Calculated properties

W₂Se₃Te (P3m1), V_Te× center, 24 atoms per supercell | rev-vdW-DF2 | mean outward shift of the defect site's first shell of neighbours: -0.125 Å | largest shift of a host atom: 0.162 Å
Pb₂TiTaO₆ (P4/mmm), V_Pb× center, 30 atoms per supercell | r2SCAN meta-GGA | mean outward shift of the defect site's first shell of neighbours: 0.039 Å | largest shift of a host atom: 0.240 Å
InAlSb₂ (R3m), V_Sb× center (next to 3 Al and 1 In), 28 atoms per supercell | r2SCAN meta-GGA | mean outward shift of the defect site's first shell of neighbours: -0.684 Å | largest shift of a host atom: 3.024 Å
CuAl₇ (C2/m), V_Al× center (site 4 of 4), 32 atoms per supercell | r2SCAN meta-GGA | mean outward shift of the defect site's first shell of neighbours: -0.031 Å | largest shift of a host atom: 0.116 Å
WMoSTe₃ (P3m1), V_S× center, 24 atoms per supercell | rev-vdW-DF2 | mean outward shift of the defect site's first shell of neighbours: -0.036 Å | largest shift of a host atom: 0.037 Å
WMoSe2Te2 (P3m1), neutral W-on-Te antisite (next to 3 Mo), 24-atom cell | rev-vdW-DF2 | mean outward shift of the defect site's first shell of neighbours: -0.181 Å | largest shift of a host atom: 0.195 Å
Ga₆P₂As₃Sb (P3m1), P_Ga× center (site 5 of 6), 36 atoms per supercell | GGA-PBEsol | mean outward shift of the defect site's first shell of neighbours: 0.005 Å | largest shift of a host atom: 0.161 Å
PtCu4 (R-3m), neutral Cu vacancy (next to 9 Cu and 3 Pt), 35-atom cell | DFT-LDA | mean outward shift of the defect site's first shell of neighbours: -0.018 Å | largest shift of a host atom: 0.032 Å
MoN (P6₃/mmc), V_N× center, 32 atoms per supercell | GGA-PBE | mean outward shift of the defect site's first shell of neighbours: -0.002 Å | largest shift of a host atom: 0.062 Å
Mn₂Pt₃Ni₃ (P4mm), Ni_Pt× center (next to 4 Mn, 4 Ni and 4 Pt), 32 atoms per supercell | GGA-PBEsol | mean outward shift of the defect site's first shell of neighbours: -0.041 Å | largest shift of a host atom: 0.056 Å
TiMo3CN3 (P3m1), neutral Mo vacancy (site 3 of 3), 32-atom cell | GGA-PBEsol | mean outward shift of the defect site's first shell of neighbours: 0.017 Å | largest shift of a host atom: 0.074 Å
B2 TiZn (Pm3̄m), Zn_Ti× center, 32 atoms per supercell | GGA-PBEsol | mean outward shift of the defect site's first shell of neighbours: -0.034 Å | largest shift of a host atom: 0.040 Å
Cd₃HgSTe₃ (P3m1), S_Hg× center, 32 atoms per supercell | GGA-PBEsol | mean outward shift of the defect site's first shell of neighbours: -0.018 Å | largest shift of a host atom: 0.271 Å
Hf₄ZrN₅ (Cm), V_Hf× center (site 2 of 4), 30 atoms per supercell | GGA-PBEsol | mean outward shift of the defect site's first shell of neighbours: 0.248 Å | largest shift of a host atom: 0.269 Å
CaF₂ (Fm3̄m), V_Ca× center, 24 atoms per supercell | GGA-PBEsol | mean outward shift of the defect site's first shell of neighbours: 0.145 Å | largest shift of a host atom: 0.145 Å
Ni7Ag (Fm-3m), neutral Ni vacancy (next to 2 Ag and 10 Ni), 32-atom cell | r2SCAN meta-GGA | mean outward shift of the defect site's first shell of neighbours: -0.010 Å | largest shift of a host atom: 0.160 Å
SrHfCu10 (P6/mmm), neutral Cu vacancy (site 1 of 3), 36-atom cell | r2SCAN meta-GGA | mean outward shift of the defect site's first shell of neighbours: -0.111 Å | largest shift of a host atom: 0.127 Å
Hf3ZrO8 (P1), neutral O vacancy (site 7 of 8), 24-atom cell | GGA-PBE | mean outward shift of the defect site's first shell of neighbours: 0.001 Å | largest shift of a host atom: 0.072 Å
Sn₃GeO₈ (Cmmm), V_O× center (site 2 of 3), 24 atoms per supercell | GGA-PBEsol | mean outward shift of the defect site's first shell of neighbours: -0.070 Å | largest shift of a host atom: 0.184 Å
cubic InP (F4̄3m), V_P× center, 32 atoms per supercell | r2SCAN meta-GGA | mean outward shift of the defect site's first shell of neighbours: -0.220 Å | largest shift of a host atom: 0.220 Å
InAl₃O₆ (R3), V_Al× center (site 1 of 3), 40 atoms per supercell | GGA-PBE | mean outward shift of the defect site's first shell of neighbours: 0.222 Å | largest shift of a host atom: 0.440 Å
In3P2As (I-4m2), neutral In vacancy (next to 4 P), 30-atom cell | GGA-PBE | mean outward shift of the defect site's first shell of neighbours: -0.171 Å | largest shift of a host atom: 0.172 Å
Pt₂Si (I4/mmm), Pt_Si× center, 24 atoms per supercell | GGA-PBEsol | mean outward shift of the defect site's first shell of neighbours: 0.115 Å | largest shift of a host atom: 0.133 Å
GaAl₃PAs₃ (R3m), Al_As× center (next to 3 Al and 1 Ga), 32 atoms per supercell | GGA-PBE | mean outward shift of the defect site's first shell of neighbours: 0.072 Å | largest shift of a host atom: 0.098 Å
ZrTi₂N₃ (P3̄m1), V_N× center (next to 6 Ti), 24 atoms per supercell | GGA-PBE | mean outward shift of the defect site's first shell of neighbours: 0.073 Å | largest shift of a host atom: 0.074 Å
InAl₅N₆ (Cm), V_Al× center (site 3 of 5), 24 atoms per supercell | GGA-PBEsol | mean outward shift of the defect site's first shell of neighbours: 0.184 Å | largest shift of a host atom: 0.208 Å
Zn2SeTe (P-4m2), neutral Te-on-Se antisite, 32-atom cell | GGA-PBEsol | mean outward shift of the defect site's first shell of neighbours: 0.136 Å | largest shift of a host atom: 0.136 Å
Pt₅InPb (P4/mmm), V_Pb× center, 28 atoms per supercell | GGA-PBE | mean outward shift of the defect site's first shell of neighbours: -0.046 Å | largest shift of a host atom: 0.057 Å
paraelectric SbSI (Pnma), neutral S vacancy, 24-atom cell | r²SCAN+D3(BJ) | mean outward shift of the defect site's first shell of neighbours: -0.127 Å | largest shift of a host atom: 0.487 Å
W2Mo2S3Se5 (Pm), neutral S vacancy (site 1 of 3), 24-atom cell | PBE+D3(BJ) | mean outward shift of the defect site's first shell of neighbours: -0.048 Å | largest shift of a host atom: 0.106 Å
Li2CuO2 (Immm), neutral Li-on-Cu antisite, 25-atom cell | GGA-PBE | mean outward shift of the defect site's first shell of neighbours: 0.043 Å | largest shift of a host atom: 0.084 Å
YSc₅N₆ (C2/m), V_N× center (next to 5 Sc and 1 Y), 36 atoms per supercell | r2SCAN meta-GGA | mean outward shift of the defect site's first shell of neighbours: 0.080 Å | largest shift of a host atom: 0.101 Å